1. NiY3Ge2 (Pnma), (102)-oriented surface: r2SCAN+rVV10 surface energy 1.46 J/m²
2. Sr2YNbO6 (P21/c), (010) surface: r2SCAN+rVV10 surface energy 1.39 J/m²
3. PbY2Te4 (P2/m), (111) surface: r2SCAN surface energy 0.29 J/m²
4. Sc6Co2H (P21/c), (10-4) surface, no spin: r2SCAN surface energy 1.33 J/m²
5. Hf4SiN2 (Cmcm), (131)-oriented surface: r2SCAN surface energy 1.87 J/m²
6. V2CeO5 (Cmcm), (010)-oriented surface: r2SCAN surface energy 0.90 J/m²
7. Al2Ti3O (P4132), (111)-oriented surface: r2SCAN surface energy 2.03 J/m²
8. AgGeON (Pmc21), (121)-oriented surface: r2SCAN (remark: may be polar) surface energy 1.32 J/m²